Si, substitutional gold impurity adjacent to a carbon interstitial defect ($\mathrm{Au_{Si}}$–$\mathrm{C_{i}}$), charge -2, spin 1/2, about Cs symmetry, nucleus: Si with 4 Si at 2.33 to 2.37 Å, 3.29 Å from the atom with the most spin, mean of 2 alike
functional: PBEsol on HSE06 geometries
remark: another electronic state than HSE06's
net spin within the atom's Voronoi cell: 0.014 electrons